DFT results

## InB3P3Sb in P3m1
SevenNet-0 (machine-learned potential) results
compression modulus: 84 GPa

## MgZn5S3Se3 in P3m1
PBEsol results
compression modulus: 67 GPa

## NaLiBaSnO<sub>4</sub> in No. 82
PBEsol results
compression modulus: 69 GPa

## Ba2Mg2AlGa5 in C222
MACE-MPA-0 (machine-learned potential) results
compression modulus: 43 GPa